{"formula": "SrPt3Si2", "sg": "P63/mmc", "xc": "GGA-PBEsol", "remark": "without LO-TO splitting", "top zone-centre optical mode [1/cm]": 337}